Simulation summary

KGaS2 (C2) by mBEEF -> hole mass (harmonic mean over directions) 1.909 m_e